Compound  Space group  Theory  Ce³⁺ Stokes shift [eV]  Energy gap from the Ce³⁺ 5d level up to the bottom of the conduction band [eV]
Na2CaHfO4  C2/m  PBEsol ΔSCF  0.26  0.46
fluorite-type BaF2  -  PBEsol ΔSCF  0.10  0.66